DFT results

| formula | space group | functional | remark | bulk over shear modulus | longitudinal sound speed [km/s] | transverse sound speed [km/s] | mean sound speed [km/s] | Debye temperature [K] | minimum lattice thermal conductivity [W/(m K)] |
|---|---|---|---|---|---|---|---|---|---|
| SmCoGa5 | P4/mmm | r²SCAN | metallic, and in good metals electrons carry most of the heat | 1.53 | 4.80 | 2.84 | 3.14 | 361 | 0.87 |
| VMnP (vanadium manganese phosphide) | Pnma | r²SCAN | metallic, and in good metals electrons carry most of the heat | 1.56 | 7.25 | 4.26 | 4.72 | 615 | 1.7 |